formula & system & method & remark & result \\
\hline
the Cu adatom on Al-terminated C2/m CuAl(11-1) & top atoms shifted to the lowest form found in the cut's own cell, cell with β = 125° & DFT (r2SCAN) & not checked against measurements; another, rearranged cut of this plane is lower; this form of the face wouldn't be stable in equilibrium & Vineyard prefactor for hopping across [1-10] 6.0 THz; modulus of the imaginary normal-mode frequency at the saddle-point configuration, across [1-10] 1.4 THz \\
the gas-phase ion-pair formation e⁻ + WOCl4(C2H4) → WCl4(C2H4)⁺ + O⁻ + e⁻ & - & ωB97M-V//ωB97X-D3(BJ) & not checked against measurements & 0 K thermochemical threshold energy 12.19 eV \\
fluorine incorporated in place of oxygen in an amorphous oxide of In, Ga and Zn in the atomic ratio 5:1:6 & at an O position whose bonds to In were 1.99, 2.19, 2.20 and 2.24 Å long before the defect was created & DFT (r2SCAN) & a learned potential made the glass; not checked against measurements; one site in one model & V_O filling energy per ½F$_{2}$ (charge 0 vacant, +1 occupied, ε$_{F}$ at the CBM, negative if energy is released) -3.80 eV; V_O filling energy per ½F$_{2}$ (charge +2 vacant, +1 occupied, ε$_{F}$ at the CBM, negative if energy is released) -3.15 eV \\
zinc on the hafnium site near the interface of a-HfO$_{2}$ on a-In$_{3}$GaZn$_{2}$O$_{8}$ & 5.8 Å from interface 2 in a-HfO$_{2}$, coordinated by 6 O & hybrid DFT (HSE06) & one site in one model; this method missed its lab check; includes rebonding & mass-weighted distortion ΔQ (0/-2) 10.7 amu^½ Å \\